crystal  space group  method  remark  ΔH$_{f}$ [eV atom⁻¹]
CdHgZnTe$_{3}$  #8  MACE-MPA-0+D3(BJ) (machine-learned potential)  -  -0.3
PbTaSbO6  F-43m  DFT-PBEsol  -  -2.0
In$_{2}$Cu$_{3}$Sn$_{2}$  #12  WC  doubtful: it includes the strain energy of another functional's geometry  0.1
ScAl$_{3}$O$_{6}$  #146  DFT-PBE  -  -3.1
AlRhCu2  P4/mmm  SevenNet-l3i5 (machine-learned potential)  -  -0.4
GaAlSb$_{2}$  #8  DFT-r2SCAN  -  -0.2
NbNiSi$_{4}$  #22  WC  doubtful: it includes the strain energy of another functional's geometry  -0.2
SnSiO$_{4}$  #3  revTPSS  doubtful: it includes the strain energy of another functional's geometry  -2.0
MgCuO2  R-3m  DFT-PBE  -  -1.5
PtCuAl$_{2}$  #8  DFT-PBEsol  doubtful: it includes the strain energy of another functional's geometry  -0.6
FeCoNi2  Pmma  DFT-PBEsol  -  -0.1
CsLaZr$_{2}$O$_{6}$  #38  SevenNet-l3i5 (machine-learned potential)  -  -3.1
TiNbO$_{4}$  #119  DFT-PBEsol  doubtful: it includes the strain energy of another functional's geometry  -2.8
GeSnSTe  #123  DFT-PBE  -  -0.2
RbYAl$_{8}$  #12  PET-OMAD-S (machine-learned potential)  -  0.0
Ga$_{2}$AlN$_{3}$  #119  MACE-MPA-0+D3(BJ) (machine-learned potential)  -  -0.9